DFT results

Compound  Space group  Functional  Onset of direct absorption at 1 per μm [eV]  Calculated onset above band gap [eV]  Onset of direct absorption at 10 per μm [eV]  Direct absorption at 589 nm [per μm]  Efficiency of an ideal solar cell 0.5 μm thick by direct absorption [%]
V2InNa3O8  C2/m, No. 12  r2SCAN shifted to the HSE06 gap  5.08  0.19  5.31  0.00  0.0
CaAl2Si2O7(OH)2·H2O  Cmcm  r2SCAN shifted to the HSE06 gap  7.54  0.35  8.61  0.00  0.0
Li2MgZnCl6  R3  r2SCAN shifted to the HSE06 gap  5.68  0.04  6.20  0.00  0.0
YCrO3 (yttrium chromite)  Pnma, No. 62  r2SCAN+U shifted to the HSE06 gap  4.67  0.24  5.25  0.00  0.0
NiSnTeO6  P-31c  r2SCAN+U shifted to the HSE06 gap  3.95  0.47  5.29  0.00  0.1
ThS2Br2  C2/m, No. 12  r2SCAN+rVV10 shifted to the HSE06 gap  3.73  0.66  4.37  0.00  0.9
CaKCsF4  I4mm, No. 107  r2SCAN shifted to the HSE06 gap  8.17  0.12  9.01  0.00  0.0
C14H14O4  P21, No. 4  r2SCAN+rVV10 shifted to the HSE06 gap  5.15  0.17  5.93  0.00  0.0